surface reaction Mo(C$_6$H$_6$)$_2$(ads) → Mo(C$_6$H$_6$)(ads) + C$_6$H$_6$(ads) on NH-covered Mo(110) (9.1 NH per nm²), simulation cell of 1.75 nm² in the surface plane by RPBE//rev-vdW-DF2 (remark: the layer has a lower arrangement that the search missed; the barrier may be too high, as the path starts above the reactants' lowest state; the saddle has no imaginary mode on a rigid slab; the clean surface's value is doubtful; DFT didn't follow the whole path; it binds differently on the clean surface) => ΔΔE_TS (covered − clean, each vs. gas phase) 2.21 eV
the reaction WOCl4* → WCl4* + O* on Si-terminated tetragonal WSi2(112) precovered with 6.4 Cl per nm², 1.24 nm² cell by r²SCAN+rVV10//rev-vdW-DF2 (remark: the same calculation in rev-vdW-DF2 missed its lab check on clean surfaces' barriers; the layer has a lower arrangement that the search missed; the saddle has no imaginary mode on a rigid slab; the surface itself rearranges; the layer rearranges into a higher form than its reference, and a lower one may exist; may include a further rebuilding of the surface; the clean surface was searched harder than the layer; DFT didn't follow the whole path; the saddle is mainly another motion than the bond's breaking; it binds differently on the clean surface) => ΔΔE_TS (covered − clean, each vs. gas phase) 2.41 eV